Simulation summary

r²SCAN run on K2EuNb5O15 (space group Pbam) finished: elastic stiffness constant C44 = 71.3 GPa, elastic stiffness constant C55 = 69.9 GPa, elastic stiffness constant C66 = 89.1 GPa